| crystal | case | method | remark | result |
|---|---|---|---|---|
| hexagonal gallium nitride | Pd incorporated on the Ga sublattice, net spin 2 μB at charge -1 and 1 μB at charge -2 | DFT-HSE06 | such energies were too low in their lab check | vertical defect-to-conduction-band transition energy, initial charge -2 0.77 eV; classical (Franck-Condon) emission energy for radiative hole capture at charge -2 2.44 eV |
| Al$_{0.67}$Sc$_{0.33}$N (wurtzite), La content 8.33% of cation sites | stress-free, one quasi-random Al28Sc16La4N48 cell, single domain | DFT-PBEsol | the same calculation in r2SCAN+rVV10 missed its lab check | d33 25.3 pm/V; d31 -9.8 pm/V; d15 -5.7 pm/V; piezoelectric strain coefficient d33,f of a laterally clamped film, along c 13.16 pm/V |
| wurtzite indium nitride | Fe interstitial, with the pure elements as reservoirs | rev-vdW-DF2 with HSE06 band edges | an unsure finite-size correction; a lower state may be missing; not checked against measurements | formation energy ΔE$_f$ with the Fermi level at the center of the bandgap 0.95 eV; ground-state defect charge for E$_F$ − E$_V$ = E$_g$/2 2 e |
| gas-phase reaction SiCl(CH3)3 + Si(NH2)(OSiH3)3 → Si(CH3)3(NHSi(OSiH3)3) + HCl | second reactant: a molecular model of an amino group on oxide; surface modeled: silicon oxynitride | transition-state theory with Eckart tunneling on PW6B95-D3(BJ)//ωB97X-D3(BJ) | not checked against measurements | decadic logarithm of the reaction rate constant in cm³ per molecule per second at 100 °C in the high-pressure limit -28.0; decadic logarithm of the reaction rate constant in cm³ per molecule per second at 200 °C in the high-pressure limit -25.8; decadic logarithm of the reaction rate constant in cm³ per molecule per second at 300 °C in the high-pressure limit -24.4; decadic logarithm of the reaction rate constant in cm³ per molecule per second at 400 °C in the high-pressure limit -23.3 |
| a free-standing (100) film of 16 cation layers cut from tetragonal (P42/nmc) ZrO2 | indexed on a 3.6 × 3.6 × 5.2 Å cell, bare | r2SCAN+rVV10 | not checked against measurements | longitudinal surface stress along the 5.20 Å edge of the surface cell (negative if compressive) -4.19 N/m; surface stress in the in-plane direction orthogonal to the 5.20 Å edge of the surface cell (positive values tensile) 7.83 N/m; absolute value of the shear surface stress τ$_{xy}$ with x parallel to the 5.20 Å lattice vector 0.04 N/m |
| gaseous SiCl(NMe2) | name: chloro(dimethylamido)silicon | ωB97M-V//ωB97X-D3(BJ) | not checked against measurements | ionization energy without geometry relaxation 9.15 eV; adiabatic ionization energy (AIE) 8.64 eV; electron affinity (adiabatic) 0.13 eV; anion vertical electron detachment energy (VEDE) 1.02 eV |
| P-doped 4H-SiC (P6₃mc, 1.0×10²¹ cm⁻³, 2.08% of C sites substituted) | periodic array of neutral dopants, site beside 4 Si (hexagonal), at the undoped r2SCAN lattice, site symmetry 3m, no spin-orbit coupling | LAK on r2SCAN geometries | not checked against measurements; another form is close in energy, and other methods may prefer it | E$_F$ relative to the CB edge 0.301 eV |
| orthorhombic (Pca2_1) Hf$_{0.5}$Zr$_{0.5}$O$_2$(001) ferroelectric capacitor with W(110) electrodes at zero bias | 8 cation planes thick, ordered alloy, bcc W strained to fit the film, abrupt single-domain model, polarization counted from cubic fluorite, with 1/2 O added and 1/2 H added for each outermost cation at its top interface, polarized away from the top interface, planes counted from the interface that the polarization points away from | r2SCAN+rVV10 | not checked against measurements | PDOS of cation plane 7 at the Fermi level 0.0089 per eV per cation; PDOS of cation plane 8 at the Fermi level 0.23 per eV per cation |
| HF-mediated Ge–Si bond scission in the SiGe model cluster Ge(SiH$_3$)$_2$F-SiH$_3$ in water | 3 further explicit waters, etchant at 1 mol/L, associative path | PBE0-D3(BJ)/SMD//B3LYP-D4 | this method missed its lab check; ωB97M-V's barriers for Ge and SiGe are far above those from measured etch rates | Δ‡G at 25 °C (greatest increase from the reactants or any preceding local minimum) 157.3 kJ mol⁻¹; log10(k$_{Eyring}$/s⁻¹) per bond at 25 °C with 1 mol/L etchant -14.8 |
| SiHF$_2$(ads) → SiF$_2$(ads) + H(ads) on Si-terminated CoSi$_2$(111) | - | rev-vdW-DF2 | - | breaking Si-H bond distance at the TS 2.37 Å; magnitude of the TS imaginary frequency with the slab atoms held fixed 67 cm⁻¹; net Bader charge on the adsorbate in the activated complex -0.43 e; E$_{ZPE}$(TS) − E$_{ZPE}$(IS) -0.05 eV |
| β-Si3N4(0001) with 6.0 OH and 6.0 NH per nm² | reaction O-H* + MoO2(acac)2 → O-MoO2(acac)* + Hacac (MoO2(acac)2 = bis(acetylacetonato)dioxomolybdenum), 1.50 nm² cell | ωB97M-V//r2SCAN+rVV10 | r2SCAN+rVV10 missed its lab check on barriers; the slab has a lower form | activation energy from the adsorbed state 0.65 eV; E$_{TS}$ − E(separated reactants) -0.73 eV |
| a rearranged form of amorphous SiO2 with F, after adsorbing 5.5 HF per nm² | 1.45 nm² cell | HSE06//r2SCAN+rVV10 | a rebuilt layer, which a real surface needn't reach; one patch of a glass that a learned potential made | ΔV$_{vac}$ relative to the unmodified surface, referenced to the bulk-like potential in the slab interior -0.19 eV |
| Mg-substituted wurtzite GaN, 12.5% on cation sites, with 4.17% of N sites vacant to compensate | stress-free, one quasi-random Ga42Mg6N46 cell, single domain | r2SCAN+rVV10 | - | frozen-ion piezoelectric constant e33 -0.69 C m⁻²; internal-strain contribution to the piezoelectric constant e33 1.74 C m⁻²; C33 at fixed internal atomic coordinates 409 GPa |
| gas-phase reaction In(NEtMe)3 → InH(NEtMe)2 + MeN=CHMe | - | transition-state theory on ωB97M-V//PBE0-D3(BJ) | not checked against measurements | log10 of the high-pressure-limit rate constant in s⁻¹ at 200 °C -2.6; log10 of the high-pressure-limit rate constant in s⁻¹ at 300 °C 0.1; log10 of the high-pressure-limit rate constant in s⁻¹ at 400 °C 2.1 |
| polar orthorhombic (Pca21) ZrO2 with Sc on 6.25% of the cation sites and compensating vacancies on 1.56% of the O sites | (111) film at +1% biaxial strain, one quasi-random Zr30Sc2O63 cell, uniform polarization reversal through the tetragonal structure | DFT (LDA) | not checked against measurements | transition-state energy for polarization switching, relative to the initial polar state 25.7 meV per formula unit; energy of the switched state relative to the initial state, with the dopant sites unchanged 5.4 meV per formula unit; spontaneous polarisation along c, taken as half the switched charge 49.8 μC/cm² |
| wurtzite AlN with Mg on 12.5% of the cation sites and Zr on 12.5% of the cation sites | stress-free, one quasi-random Al36Mg6Zr6N48 cell | DFT-PBEsol | the same calculation in r2SCAN+rVV10 missed its lab check | basal-plane high-frequency permittivity ε$_∞$,11, 3 ∥ c 5.18; ε$_∞$,∥ 5.50 |